HSE06 on r²SCAN+rVV10 geometries predicts that polar o-ZrO$_{2}$ co-doped on the cation sublattice with Sr (6.25%) and W (6.25%) (zero pressure, single Zr$_{28}$Sr$_{2}$W$_{2}$O$_{64}$ SQS realization, uniform (no nucleation or domain walls) switching through the tetragonal phase) (remark: not checked against measurements; probably an upper bound) has an energy barrier to polarisation reversal, ΔE$_{b}$ of 8.3 meV per formula unit.